Simulation summary

According to r2SCAN, the 14 O atoms (those within 4 Å of the defect) at an O vacancy holding one H (charge +1; as H on metal; the missing O was bonded to 1 Ga and 2 Zn; nearest metals Zn at 1.8 Å, Ga at 1.8 Å, Ga at 2.8 Å, Zn at 2.9 Å and Zn at 3.4 Å) in a-In–Ga–Zn–O with cation ratio In:Ga:Zn = 1:3:6 (remark: not checked against measurements; a learned potential made the glass; without the cell's charged background, about 0.2 eV higher per unit of positive charge) has a mean initial-state O 1s core-level shift (CLS) in binding energy vs. the same atoms without the defect of 0.08 eV.
At the r2SCAN level, the 13 O atoms (those within 4 Å of the defect) at an O vacancy (charge 0; the missing O was bonded to 3 In and 1 Ga; nearest metals In at 1.8 Å, In at 2.0 Å, Ga at 2.1 Å, In at 2.7 Å and Ga at 3.7 Å) in a-In-Ga-O (cation ratio In:Ga = 3:1) (remark: not checked against measurements; a learned potential made the glass; it may ionize in a larger cell) shows a mean initial-state O 1s core-level shift (CLS) in binding energy vs. the same atoms without the defect of 0.04 eV.
According to r2SCAN, the 9 non-hydroxyl O atoms (those within 4 Å of the defect) at interstitial H (charge -1; as a hydroxyl; nearest metals Ga at 2.5 Å, Zn at 2.6 Å, Ga at 2.7 Å, Zn at 2.7 Å and Zn at 2.9 Å) in amorphous Ga-Zn oxide (Ga:Zn = 2:1) (remark: not checked against measurements; a learned potential made the glass; metals trap two of the electrons; includes a lasting rearrangement of the glass; without the cell's charged background, about 0.2 eV higher per unit of positive charge) has a mean initial-state O 1s core-level shift (CLS) in binding energy vs. the same atoms without the defect of -0.23 eV.
According to r2SCAN, the 11 non-hydroxyl O atoms (those within 4 Å of the defect) at interstitial H (charge +1; as a hydroxyl; nearest metals Ga at 2.4 Å, Ga at 2.7 Å, Ga at 2.7 Å, Ga at 3.4 Å and In at 3.5 Å) in amorphous In-Ga-Zn oxide (In:Ga:Zn = 2:3:1) (remark: not checked against measurements; a learned potential made the glass; without the cell's charged background, about 0.2 eV higher per unit of positive charge) has a mean initial-state O 1s core-level shift (CLS) in binding energy vs. the same atoms without the defect of 0.13 eV.
According to r2SCAN, the 19 O atoms (those within 4 Å of the defect) at an O vacancy with one H 3.2 Å away (charge -1; as H on metal; the missing O was bonded to 2 In, 1 Ga and 1 Zn; the metals nearest to the vacant site are Ga at 1.5 Å, In at 1.9 Å, In at 2.1 Å, Ga at 3.7 Å and In at 3.8 Å) in a-In–Ga–Zn–O with cation ratio In:Ga:Zn = 4:1:1 (remark: not checked against measurements; a learned potential made the glass; it may ionize in a larger cell; metals trap two of the electrons, and in HSE06 such forms are almost never as stable as charge +1; includes a lasting rearrangement of the glass; without the cell's charged background, about 0.2 eV higher per unit of positive charge) has a mean initial-state O 1s core-level shift (CLS) in binding energy vs. the same atoms without the defect of -0.05 eV.
At the r2SCAN level, the 16 O atoms (those within 4 Å of the defect) at an O vacancy with one H 2.8 Å away (charge -1; as H on metal; the missing O was bonded to 3 In and 1 Ga; the metals nearest to the vacant site are Ga at 1.4 Å, In at 2.0 Å, In at 2.5 Å, In at 3.6 Å and Ga at 3.9 Å) in amorphous In-Ga-Zn oxide (In:Ga:Zn = 3:1:1) (remark: not checked against measurements; a learned potential made the glass; metals trap two of the electrons, and in HSE06 such forms are almost never as stable as charge +1; without the cell's charged background, about 0.2 eV higher per unit of positive charge) shows a mean initial-state O 1s core-level shift (CLS) in binding energy vs. the same atoms without the defect of -0.01 eV.
According to r2SCAN, the 16 O atoms (those within 4 Å of the defect) at an O vacancy with one H 2.2 Å away (charge -1; as H on metal; the missing O was bonded to 1 In, 1 Ga and 1 Zn; the metals nearest to the vacant site are In at 1.6 Å, Ga at 1.7 Å, Zn at 2.5 Å, Zn at 2.7 Å and Ga at 3.7 Å) in amorphous InGaZnO4 (remark: not checked against measurements; a learned potential made the glass; metals trap two of the electrons, and in HSE06 such forms are almost never as stable as charge +1; without the cell's charged background, about 0.2 eV higher per unit of positive charge) has a mean initial-state O 1s core-level shift (CLS) in binding energy vs. the same atoms without the defect of -0.18 eV.
At the r2SCAN level, the 12 O atoms (those within 4 Å of the defect) at an O vacancy holding one H (charge +1; as H on metal; the missing O was bonded to 3 In and 1 Zn; nearest metals In at 2.1 Å, In at 2.2 Å, In at 2.5 Å, Zn at 2.7 Å and In at 3.6 Å) in a-In-Zn-O (cation ratio In:Zn = 2:1) (remark: not checked against measurements; a learned potential made the glass; includes a lasting rearrangement of the glass; without the cell's charged background, about 0.2 eV higher per unit of positive charge) shows a mean initial-state O 1s core-level shift (CLS) in binding energy vs. the same atoms without the defect of 0.05 eV.